Calculated properties

Crystal; Symmetry; Method; Result
LuOBr; P4/nmm; vdW-DF3-opt2; "density 7.69 g/cm³; energy above competing phases 20 meV/atom"
LiBa₂AlSi₂; Imm2; DFT-r2SCAN; "density 3.56 g/cm³; energy above competing phases 66 meV/atom; cohesive energy 3.51 eV/atom; states at Fermi level 0.44 per eV per atom"